First-principles data

- copper(I) selenide (Cu2Se) (space group Pn-3m): DFT-HSE06 calculated band gap 2.48 eV; vs measured: Cu2Se (phase not stated): band gap = 1.23 eV
- Sn2LaNaO6 (space group Fm-3m), at 7.5 GPa: mBJ (remark: doubtful) direction-averaged hole mass mh (harmonic mean) 1.450 mₑ
- α-titanium (space group P6_3/mmc): DFT-PBE electronic density of states near the Fermi level (within about 0.2 eV) 1.046 states/eV per atom, mean Fermi speed 2.796 10⁵ m/s
- ordered W0.5Mo0.5Te2, freestanding sheet: MS2 ionisation energy 4.94 eV
- Al6Cu6Lu (space group Immm): DFT-r2SCAN (remark: doubtful: it includes the strain energy of another functional's geometry) E_form -0.37 eV per atom
- AuAlNCl (space group R3m): PBE+D3(BJ) (remark: doubtful) average volume per atom 19.2 Å3/atom
- Sb2Sc2Se3Te3 (space group Pm): PBE+D3(BJ) average volume per atom 25.4 Å3/atom
- ordered Sn0.125Si0.875 (space group P-43m): DFT (LDA) (remark: doubtful: the gap is so narrow that the bands may be crossed or inverted) calculated band gap 0.12 eV
- HfMg2O4 (space group Imma): DFT-PBEsol (remark: doubtful) b-axis lattice constant 6.268 Å, Hf-site bond length averaged over the 6 nearest neighbours 2.087 Å
- AlGaInAs3 (space group Pmm2), +0.75% uniaxial strain along [001]: DFT-PBEsol average volume per atom 24.6 Å3/atom
- Al4Pd4ZrSr (space group P4mm): DFT-PBE electronic density of states near the Fermi level (within about 0.2 eV) 0.630 states/eV per atom
- ReSSe (space group P-3m1): DFT (LDA) total DOS at the Fermi energy 0.614 states/eV per atom
- MoNbTaP3 (space group P3m1), -1% biaxial strain in the (0001) plane: DFT-PBE electronic density of states near the Fermi level (within about 0.2 eV) 0.385 states/eV per atom
- Zr2GeSiO8 (space group I-4): vdW-DF-cx (remark: doubtful: it includes the strain energy of another functional's geometry) E_form -2.99 eV per atom
- CrCs2S2 (space group Ibam): DFT-PBEsol average volume per atom 31.3 Å3/atom
- 1T-HfSe2 (space group P-3m1): PBE+D3(BJ) average volume per atom 24.2 Å3/atom
- Cd5Hg2SeTe6 (space group Imm2), +1% biaxial strain in the (001) plane: DFT-PBE average volume per atom 35.6 Å3/atom
- Zr2SnBaO6 (space group Amm2): DFT-PBEsol volumetric mass density 6.101 g/cm^3, average nearest-neighbor distance ⟨dNN⟩ 2.129 Å, unit-cell edge length a 8.283 Å, b-axis lattice constant 5.878 Å, length of lattice vector c 5.976 Å, average Sn-site bond length (first coordination sphere) 2.146 Å
- FeMnNi (space group Fmm2), -1% uniaxial strain along [100]: DFT-PBE magnetization M 0.00 μB/atom
- TaPtSi2 (space group Pmn21): PET-MAD-S 1.6 (machine-learned potential) (remark: without LO-TO splitting) top zone-centre optical mode 378 cm-1
- ordered Sn0.375Si0.125Ge0.5 (space group R3), +2% biaxial strain in the (0001) plane: DFT-r2SCAN out-of-plane strain normal to (0001) -1.347 %
- cubic aluminum phosphide, +2.25% biaxial strain in the (001) plane, other dimensions held: GFN1-xTB (tight binding) (remark: without LO-TO splitting) top zone-centre optical mode 341 cm-1; vs measured: unstrained AlP (sphalerite, F-43m): zone-centre TO phonon = 439 cm⁻¹ (298 K)
- Ti3WO8 (space group C222), -3% biaxial strain in the (010) plane: DFT-PBEsol calculated band gap 0.00 eV
- VTiGe2 (space group Pmmm), at 4.5 GPa: PET-OMat-S (machine-learned potential) average volume per atom 14.8 Å3/atom
- InSbTe3, freestanding sheet, +1.5% biaxial strain in its plane: DFT-PBEsol (remark: doubtful) work function 5.09 eV
- 1T-zirconium diselenide: DFT-HSE06 calculated band gap 0.84 eV; vs measured: band gap = 1.1 eV (1T)
- BeSiN2 (space group P-6m2): DFT-PBE (remark: doubtful) E_form -0.14 eV per atom
- Ti2ZrHf2S10, freestanding sheet: DFT-HSE06 EA 5.22 eV
- TiSi2O6 (space group C222), +3% shear strain between [001] and [100]: DFT-HSE06 calculated lowest direct bandgap 5.924 eV
- In2AuNi (space group P2/m), -0.75% biaxial strain in the (100) plane: DFT-PBEsol (remark: doubtful) strain energy 0.694 meV/atom
- beta-tin nitride: HSEsol calculated lowest direct bandgap 1.312 eV; vs measured: Sn3N4 (γ, spinel, Fd-3m): band gap = 1.55 eV
- ZnGeCSe (space group I2_12_12_1), at 10 GPa: DFT-PBEsol average volume per atom 15.3 Å3/atom